wurtzite GaN with Be on 12.5% of the cation sites and Ge on 12.5% of the cation sites, stress-free, one quasi-random Ga36Be6Ge6N48 cell
functional: r2SCAN+rVV10
effective coordination number of Ga: 4.0
mean interatomic distance from Ga to its bonded neighbors: 1.937 angstrom
effective coordination number of Ge: 4.0
mean interatomic distance from Ge to its bonded neighbors: 1.871 angstrom
effective coordination number of Be: 3.9
mean interatomic distance from Be to its bonded neighbors: 1.805 angstrom

layered hexagonal GaN co-doped with 8.33 cat% Ca and 8.33 cat% Hf, held flat, clamped to the wurtzite phase's (0001) plane at 0% biaxial strain, one quasi-random Ga40Ca4Hf4N48 cell
functional: r2SCAN+rVV10
effective coordination number of Ga: 3.1
mean interatomic distance from Ga to its bonded neighbors: 1.865 angstrom
effective coordination number of Ca: 4.1
mean interatomic distance from Ca to its bonded neighbors: 2.194 angstrom
effective coordination number of Hf: 4.2
mean interatomic distance from Hf to its bonded neighbors: 2.043 angstrom

layered hexagonal GaN co-doped with 16.7 cat% Ca and 16.7 cat% Zr, held flat, clamped to the wurtzite phase's (0001) plane at -2% biaxial strain, one quasi-random Ga32Ca8Zr8N48 cell
functional: r2SCAN+rVV10
effective coordination number of Ga: 3.2
mean interatomic distance from Ga to its bonded neighbors: 1.862 angstrom
effective coordination number of Ca: 4.0
mean interatomic distance from Ca to its bonded neighbors: 2.242 angstrom
effective coordination number of Zr: 4.2
mean interatomic distance from Zr to its bonded neighbors: 2.070 angstrom

GaN with 33.3% cation-site Gd doping in the layered-hexagonal (h-BN-type) phase, layers held planar, clamped to the wurtzite phase's (0001) plane at +3% biaxial strain, one quasi-random Ga32Gd16N48 cell
functional: r2SCAN+rVV10
effective coordination number of Ga: 3.4
mean interatomic distance from Ga to its bonded neighbors: 1.952 angstrom
effective coordination number of Gd: 4.4
mean interatomic distance from Gd to its bonded neighbors: 2.277 angstrom
effective coordination number of N: 3.1
mean interatomic distance from N to its bonded neighbors: 2.003 angstrom

layered hexagonal (held flat) GaN with Cr on 8.33% of the cation sites, stress-free, one quasi-random Ga44Cr4N48 cell
functional: r2SCAN+rVV10
effective coordination number of Ga: 3.7
mean interatomic distance from Ga to its bonded neighbors: 1.949 angstrom
effective coordination number of Cr: 4.8
mean interatomic distance from Cr to its bonded neighbors: 2.027 angstrom
effective coordination number of N: 3.7
mean interatomic distance from N to its bonded neighbors: 1.955 angstrom